When Mn$_2$FePtNi$_4$ in Pmm2, orthorhombic is calculated with PBE, the density of states within about 0.2 eV of the Fermi energy is 1.114 states/eV per atom, the spin polarization near the Fermi level is 20.49 % and the maximum local spin moment is 3.185 μ_B.
We ran r²SCAN on WGeSi in Cmcm, orthorhombic (remark: doubtful) and found that its density of states within about 0.2 eV of the Fermi energy is 0.110 states/eV per atom.
We ran LDA on VPtSSe$_3$ in P3m1, trigonal and found that its density of states within about 0.2 eV of the Fermi energy is 0.439 states/eV per atom, its spin polarization near the Fermi level is 45.65 % and its maximum local spin moment is 1.040 μ_B.
When a sheet of TaNbTe4 is calculated with BLYP, the density of states within about 0.2 eV of the Fermi energy is 0.930 states/eV per atom.
When marcasite-type copper diselenide is calculated with PBE+D3(BJ), the density of states within about 0.2 eV of the Fermi energy is 0.486 states/eV per atom.
When MnVC2 in P-6m2 (-3% uniaxial strain along [0001]) is calculated with LDA, the density of states within about 0.2 eV of the Fermi energy is 0.449 states/eV per atom, the average electron speed at the Fermi level is 2.386 10⁵ m/s, the E(ε) − E(0) is 17.75 meV atom⁻¹ and the applied uniaxial stress (σ > 0 for tension) is -22.41 GPa.
When Hf3Cu4Ge2 in P-62m (+3.6% uniaxial strain along [11-20], other dimensions held) is calculated with r²SCAN, the density of states within about 0.2 eV of the Fermi energy is 0.336 states/eV per atom, the E(ε) − E(0) is 13.53 meV atom⁻¹ and the applied uniaxial stress (σ > 0 for tension) is 7.713 GPa.
We ran PBE on ordered CdS$_{0.5}$Se$_{0.5}$ in P4/mmm, tetragonal (remark: doubtful) and found that its density of states within about 0.2 eV of the Fermi energy is 0.091 states/eV per atom.
When L10 NbIr is calculated with revPBE, the density of states within about 0.2 eV of the Fermi energy is 0.846 states/eV per atom and the average electron speed at the Fermi level is 6.000 10⁵ m/s.
When D023 hafnium trialuminide is calculated with LDA, the density of states within about 0.2 eV of the Fermi energy is 0.281 states/eV per atom.
When W$_2$MoGe$_3$Si$_3$ in I4mm, tetragonal (-1% biaxial strain in the (001) plane) is calculated with r²SCAN, the density of states within about 0.2 eV of the Fermi energy is 0.129 states/eV per atom, the E(ε) − E(0) is 4.526 meV atom⁻¹ and the direction-averaged in-plane stress σ$_{ip}$ (positive for tension) is -4.947 GPa.
We ran PBEsol on KTiOSe in Pmm2 (-0.75% biaxial strain in the (100) plane) and found that its density of states within about 0.2 eV of the Fermi energy is 0.516 states/eV per atom, its average electron speed at the Fermi level is 1.915 10⁵ m/s, its spin polarization near the Fermi level is 95.32 %, its maximum local spin moment is 0.568 μ_B, its E(ε) − E(0) is 0.954 meV atom⁻¹ and its direction-averaged in-plane stress σ$_{ip}$ (positive for tension) is -0.707 GPa.